Computed values

1. Ti2MgC in R-3m, nitrogen dopant on a carbon site, substitution level 1/7: PET-OMat-S (machine-learned potential) substitutional energy -1.88 eV
2. Ag4Si2SeSTe4 in Cm: DFT (r2SCAN) electron band mass 0.15 m₀
3. TaRh in P4/nmm: SevenNet-0 (machine-learned potential) atomic volume 16.5 Å3/atom
4. L12-ordered Pt3Cr: DFT-LDA calculated electronic band gap 0.00 eV
5. HoAsO4(1 1 0) surface in I4_1/amd, 7.5 Å thick layer: DFT (PBEsol) net magnetization 0.67 μB/atom
6. GaTa4GeC2 in P-6m2: DFT (PBEsol) bulk modulus 215 GPa
7. ZrCaAsPO8 in Cm: DFT (PBEsol) arithmetic mean of the Voigt and Reuss shear moduli 36.33 GPa, Hill Young's modulus EH 90.77 GPa, maximum zone-centre phonon frequency ω_max of the modelled cell 1136 1/cm, alloy formation enthalpy from the C2/m parent compounds CaZrP2O8 and CaZrAs2O8 4.633 meV atom⁻¹, polycrystalline Poisson's ratio ν (Hill average) 0.249, polycrystalline longitudinal elastic wave velocity vl 5.426 km/s
8. GaIn6P7 in Imm2, neutral phosphorus vacancy (site 1 of 4), 28-atom simulation cell: DFT (r2SCAN) avg. 1NN radial relaxation around the defect (+ outward, − inward) -0.259 angstrom, maximum atomic displacement in the host lattice 0.415 angstrom
9. Nb3S4 in P6_3/m, tantalum dopant on a niobium site, substitution level 1/12: DFT (PBEsol) density of states within about 0.4 eV of the Fermi energy 0.399 states/eV per atom
10. Ga2Al2HgSb4Te in Pm: SevenNet-l3i5 (machine-learned potential) formation energy from the elements -0.16 eV atom⁻¹
11. Ba2SrNBi in P2/m, arsenic dopant on a bismuth site, substitution level 1/6: hybrid DFT (HSE06) calculated maximum bandgap in the neighbourhood of the Fermi energy 0.336 eV, calculated highest occupied to lowest unoccupied eigenvalue gap 0.336 eV
12. HfTe2 in P-3m1, neutral interstitial fluorine, 27-atom simulation cell, -2.4% equibiaxial strain parallel to (0001): r2SCAN+rVV10 density of states within about 0.4 eV of the Fermi energy 0.237 states/eV per atom